Simulation summary

cubic SrTiO3 in Pm-3m, Li on Sr's site
functional: r2SCAN with HSE06 band edges
remark: this method missed its lab check
highest stable charge: 1 e
lowest stable charge: -1 e

rhombohedral Sb₂Te₃, magnesium substituting for antimony
functional: DD-RSH-CAM
remark: this method missed its lab check
highest stable charge: 0.00 e
lowest stable charge: -1 e

gas-phase reaction BH2(OH) → BH + H2O
functional: CCSD(T)//PBE0-D3(BJ)
remark: not checked against measurements
activation enthalpy at 298 K (one step): 470.9 kJ/mol

a-HfO₂ with an OH site density of 6.7 sites/nm², reaction O-H* + HfCpCl3 → O-HfCl3* + CpH (HfCpCl3 = trichloro(cyclopentadienyl)hafnium) at a full inhibitor layer of (dimethylamino)trimethylsilane (bound by SiMe3(NMe2) + H* → SiC3H9* + C2H7N; 2.5 per nm²), 1.19 nm² surface unit cell, gas-phase pressure of 10 Pa
functional: transition-state theory on rev-vdW-DF2//r2SCAN+rVV10
remark: not checked against measurements; one patch of a glass that a learned potential made; with estimated vibrations
log10 of the net rate per site in s⁻¹, ignoring competing reactions (150 °C): -15.5
log10 of the net rate per site in s⁻¹, ignoring competing reactions (250 °C): -12.9
log10 of the net rate per site in s⁻¹, ignoring competing reactions (350 °C): -11.2

C15 NaPt₂ in Fd3̄m
functional: r2SCAN
lattice constant a: 7.507 Å
expt.: a = 7.48 Å (C15 Cu2Mg type)

Cu in Fm3̄m, substrate-free layer, 0.72 nm thick, parallel to the (100) plane, 4 atomic planes, ordered array of 7.8 H adatoms per nm² on the upper surface
functional: PBEsol on rescaled r2SCAN geometries
density of states at the Fermi level (per atom of the conductor): 0.279 states/(eV atom)

*Ti(CH₃)₂ → *Ti(CH₃) + *CH₃ on the Al-terminated (110) facet of Al₃Ti
functional: RPBE//rev-vdW-DF2
activation barrier from the adsorbed reactant: 0.95 eV

CH₂NC(CH₃)NC(ads) → CHNC(CH₃)NC(ads) + H(ads) on the Ru(0001) surface
functional: rev-vdW-DF2
remark: this method missed its lab check
activation barrier from the adsorbed reactant: 0.27 eV

a-SiO₂ with an OH site density of 4.1 sites/nm², MoCl5 adsorbed on a full inhibitor layer of pinacolborane (bound by HBpin + H* → BC6H12O2* + H2; 2.8 per nm²), less one molecule per cell,, 1.45 nm² surface unit cell, gas-phase pressure of 10 Pa
functional: transition-state theory on optB88-vdW//r2SCAN+rVV10
remark: not checked against measurements; one patch of a glass that a learned potential made; the slab has a lower form; with estimated vibrations
log10 of the equilibrium fractional coverage by the intact molecule, ignoring reactions (400 °C): -6.2

heavily doped InGaZnO₄ (R3m) in which 3.1×10²¹ tantalum atoms per cm³ replace 25% of the indium atoms, periodically doped crystal, Ga and Zn segregated by layer, neutral dopants, cell held at the pristine r2SCAN size and shape, no spin-orbit interaction
functional: LAK on r2SCAN geometries
remark: not checked against measurements; one dopant per cell can't show mixed charge states
number of free electrons per dopant: 1

Mo substituting for one Si atom at a depth of 2.5 Å in Ni/Si-terminated NiSi(111), b < a < c setting
functional: BEEF-vdW on rescaled rev-vdW-DF2 geometries
remark: the same calculation in rev-vdW-DF2 missed its lab check on pure metals; a whole plane shifted sideways, so it may depend on the slab's size
substitution energy (Mo taken from solid Mo, Si returned to solid Si): 1.87 eV
segregation energy (from the like site 4.9 Å deep, negative if this site is favored): -0.59 eV

amorphous InZnO_x (In/Zn = 1/1), O atom (bonded to 2 In and 2 Zn; to 1 In and 2 Zn without the defect; 2.62 Å from the defect) at interstitial H (charge -1; as H on metal; nearest metals In at 1.8 Å, Zn at 2.3 Å, Zn at 2.6 Å, Zn at 2.7 Å and In at 3.2 Å)
functional: HSE06 on r2SCAN geometries
remark: such values missed their lab check; a learned potential made the glass; usually not the lowest form at this charge
quadrupole coupling C_Q of ¹⁷O: 1.93 MHz